Simulation summary

At the r²SCAN level, Fe_i in 4H-carborundum (spin state with total moment 0 μB for defect charge +2 and 1 μB for defect charge +1, metastable form of the defect at charge +1) (remark: this method missed its lab check) shows a (+2/+1) thermodynamic transition level above the valence band edge of 0.94 eV and a (+2/+1) thermodynamic transition level below the conduction band edge of 1.66 eV. According to HSE, Ga_W in WO3 (tungstic oxide) (No. 14) (remark: the host's gap is unsure) has a (+2/+1) thermodynamic transition level above the valence band edge of 1.39 eV and a (+2/+1) thermodynamic transition level below the conduction band edge of 1.71 eV. At the DD-r2SCAN level, As on Si's site next to C on Si's site in diamond cubic Si (Fd-3m) (net spin 1 μB at charge 0 and 0 μB at charge -1) (remark: the pair isn't bound at some charges) shows a (0/-1) thermodynamic transition level above the valence band edge of 0.90 eV and a (0/-1) thermodynamic transition level below the conduction band edge of 0.25 eV. According to G0W0 from r2SCAN + r2SCAN relaxation energies, Ag_i in C (carbon) (No. 227) (remark: a lower state may be missing; not converged with the cell's size; less sure for a partly filled d or f shell; the host's gap may be too narrow; not checked against measurements) has a (+1/0) thermodynamic transition level above the valence band edge of 2.33 eV and a (0/-1) thermodynamic transition level above the valence band edge of 3.82 eV. According to r2SCAN+rVV10 with spin–orbit coupling, the W adatom adsorbed above the outer S atomic plane of free-standing monolayer Janus 2H-WSSe (remark: the same atoms are lower as another defect; such values missed their lab check) has a (+1/0) thermodynamic transition level above the valence band edge of 0.19 eV, a (+1/0) thermodynamic transition level below the conduction band edge of 1.39 eV, a Fermi-level position of the +1/0 charge-state transition, with the vacuum level as zero of -5.24 eV, a (0/-1) thermodynamic transition level above the valence band edge of 1.41 eV, a (0/-1) thermodynamic transition level below the conduction band edge of 0.17 eV and a Fermi-level position of the 0/-1 charge-state transition, with the vacuum level as zero of -4.02 eV. According to G0W0 from r2SCAN + r2SCAN+rVV10 relaxation energies, Al_i in monoclinic arsenic(III) selenide (remark: a lower state may be missing; not converged with the cell's size; not checked against measurements) has a (+3/+1) thermodynamic transition level above the valence band edge of 0.69 eV. At the r²SCAN level, O_i in α-quartz silicon dioxide (spin state with total moment 1 μB for defect charge -1 and 0 μB for defect charge -2, metastable form of the defect at charge -1) (remark: this method missed its lab check) shows a (-1/-2) thermodynamic transition level above the valence band edge of 3.67 eV and a (-1/-2) thermodynamic transition level below the conduction band edge of 2.94 eV. At the HSE level, Ge_Al–V_N in wurtzite aluminium nitride (ground-state structure at each charge state q) (remark: not checked against measurements) shows a (+2/+1) thermodynamic transition level above the valence band edge of 2.99 eV, a pressure coefficient of the (+2/+1) transition level relative to the valence band maximum of -6 meV/GPa and a pressure derivative of the (+2/+1) level depth below the conduction-band minimum of 50 meV/GPa. At the HSE level, Al_Hf–N_O in HfZrO4 (hafnium zirconate) (No. 7) (ordered alloy, lowest-energy configuration for each charge state) (remark: not checked against measurements) shows a (+3/+1) thermodynamic transition level above the valence band edge of 2.11 eV, a pressure coefficient of the (+3/+1) transition level relative to the valence band maximum of -3 meV/GPa and a pressure derivative of the (+3/+1) level depth below the conduction-band minimum of 14 meV/GPa. According to HSE, As_i in α-trisilicon tetranitride (remark: a lower state may be missing; the host's gap may be too narrow; this method missed its lab check) has a (+3/+2) thermodynamic transition level above the valence band edge of 0.71 eV, a (+3/+2) thermodynamic transition level below the conduction band edge of 5.42 eV, a (+2/+1) thermodynamic transition level above the valence band edge of 1.99 eV, a (+2/+1) thermodynamic transition level below the conduction band edge of 4.14 eV, a (+1/0) thermodynamic transition level above the valence band edge of 2.71 eV and a (+1/0) thermodynamic transition level below the conduction band edge of 3.42 eV. At the rev-vdW-DF2 level, O_Cl point defect in suspended monolayer BiOCl (remark: the same atoms are lower as another defect; such values missed their lab check) shows a (+1/0) thermodynamic transition level above the valence band edge of 0.44 eV, a (+1/0) thermodynamic transition level below the conduction band edge of 2.31 eV and a Fermi-level position of the +1/0 charge-state transition, with the vacuum level as zero of -7.22 eV. At the rev-vdW-DF2 level, vanadium on W's site beside C on S's site in free-standing monolayer 2H-WS2 (remark: such values missed their lab check) shows a (-1/-2) thermodynamic transition level above the valence band edge of 2.41 eV, a (-1/-2) thermodynamic transition level below the conduction band edge of -0.54 eV and a Fermi-level position of the -1/-2 charge-state transition, with the vacuum level as zero of -3.52 eV. At the dielectric-dependent range-separated hybrid r2SCAN level, platinum adatom on free-standing single-layer 1T-HfS2 (remark: depends on the cell's size; such values missed their lab check) shows a (0/-1) thermodynamic transition level above the valence band edge of 2.73 eV, a (0/-1) thermodynamic transition level below the conduction band edge of 0.33 eV, a Fermi-level position of the 0/-1 charge-state transition, with the vacuum level as zero of -4.77 eV, a (-1/-2) thermodynamic transition level above the valence band edge of 3.16 eV, a (-1/-2) thermodynamic transition level below the conduction band edge of -0.10 eV and a Fermi-level position of the -1/-2 charge-state transition, with the vacuum level as zero of -4.34 eV. At the DD-r2SCAN level, N_i in alpha-gallium(III) nitride (total spin moment of 1 μB in the +2 charge state and 2 μB in the +1 charge state) shows a (+2/+1) thermodynamic transition level above the valence band edge of 0.44 eV and a (+2/+1) thermodynamic transition level below the conduction band edge of 3.25 eV. According to r2SCAN with HSE06 band edges, Ni on Ge's site in zinc-blende GeSi (F-43m) (remark: less sure for a partly filled d or f shell; a charge may not be stable; this method missed its lab check) has a (-1/-2) thermodynamic transition level above the valence band edge of 0.89 eV and a (-1/-2) thermodynamic transition level below the conduction band edge of 0.20 eV. According to r2SCAN+rVV10, Mo-site Co in free-standing 2H-MoSe2 single layer (remark: such values missed their lab check) has a (+2/+1) thermodynamic transition level above the valence band edge of -0.58 eV, a (+2/+1) thermodynamic transition level below the conduction band edge of 2.15 eV, a Fermi-level position of the +2/+1 charge-state transition, with the vacuum level as zero of -6.16 eV, a (+1/0) thermodynamic transition level above the valence band edge of 0.30 eV, a (+1/0) thermodynamic transition level below the conduction band edge of 1.27 eV and a Fermi-level position of the +1/0 charge-state transition, with the vacuum level as zero of -5.28 eV. At the HSE level, Mo_i in Al7InN8 (No. 8) (alloy with ordered site occupancies) (remark: a lower state may be missing; less sure for a partly filled d or f shell; the host's gap may be too narrow; this method missed its lab check) shows a (+4/+3) thermodynamic transition level above the valence band edge of 0.65 eV, a (+4/+3) thermodynamic transition level below the conduction band edge of 3.90 eV, a (+3/+2) thermodynamic transition level above the valence band edge of 1.75 eV, a (+3/+2) thermodynamic transition level below the conduction band edge of 2.80 eV, a (+2/+1) thermodynamic transition level above the valence band edge of 2.67 eV and a (+2/+1) thermodynamic transition level below the conduction band edge of 1.88 eV. At the HSE level, Si_O in monoclinic hafnium dioxide (No. 14) (4e site, 3 Hf + 1 O neighbors, mean distance 2.19 Å) (remark: a charge may not be stable; the host's gap may be too narrow) shows a (-2/-3) thermodynamic transition level above the valence band edge of 5.46 eV, a (-2/-3) thermodynamic transition level below the conduction band edge of 0.23 eV, a (-3/-4) thermodynamic transition level above the valence band edge of 5.59 eV and a (-3/-4) thermodynamic transition level below the conduction band edge of 0.09 eV. According to HSE, Cu_Zn in wurtzite zinc(II) oxide (No. 186) (remark: less sure for a partly filled d or f shell; the host's gap may be too narrow; this method missed its lab check) has a (+1/0) thermodynamic transition level above the valence band edge of 0.20 eV and a (+1/0) thermodynamic transition level below the conduction band edge of 2.34 eV. At the G0W0 from r2SCAN + r2SCAN+rVV10 relaxation energies level, Re_Zn in zinc-blende ZnTe (remark: spin-orbit coupling matters here, and is left out; less sure for a partly filled d or f shell; a charge may not be stable; not converged with the cell's size; not checked against measurements) shows a (+2/+1) thermodynamic transition level above the valence band edge of 0.28 eV. At the r2SCAN+rVV10 level, N on B's site in free-standing monolayer h-BN (remark: such values missed their lab check) shows a (+1/0) thermodynamic transition level above the valence band edge of 0.77 eV, a Fermi-level position of the +1/0 charge-state transition, with the vacuum level as zero of -5.27 eV, a (0/-1) thermodynamic transition level above the valence band edge of 5.00 eV and a Fermi-level position of the 0/-1 charge-state transition, with the vacuum level as zero of -1.04 eV. At the r²SCAN level, amorphous AlN with one added Ru atom (lowest-energy site per supercell, averaged over supercells) (remark: not checked against measurements; a learned potential made the glass; charge or spin leaves the guest in some cells; inside a band) shows a (+4/+3) thermodynamic transition level above the valence band edge of -0.43 eV and a (+3/+2) thermodynamic transition level above the valence band edge of -0.06 eV. According to dielectric-dependent range-separated hybrid r2SCAN, a freestanding single layer of puckered GeS missing two neighboring sulfur atoms from one plane (remark: the same atoms are lower as another defect; such values missed their lab check) has a (+1/0) thermodynamic transition level above the valence band edge of 1.31 eV, a (+1/0) thermodynamic transition level below the conduction band edge of 2.15 eV, a Fermi-level position of the +1/0 charge-state transition, with the vacuum level as zero of -4.83 eV, a (0/-1) thermodynamic transition level above the valence band edge of 2.28 eV, a (0/-1) thermodynamic transition level below the conduction band edge of 1.18 eV and a Fermi-level position of the 0/-1 charge-state transition, with the vacuum level as zero of -3.86 eV. At the r2SCAN+rVV10 with HSE06 band edges level, Cr_i in Ge4Se3S (No. 2) (alloy with ordered site occupancies) (remark: a lower state may be missing; less sure for a partly filled d or f shell; a charge may not be stable) shows a (+3/+2) thermodynamic transition level above the valence band edge of 0.07 eV and a (+3/+2) thermodynamic transition level below the conduction band edge of 1.38 eV.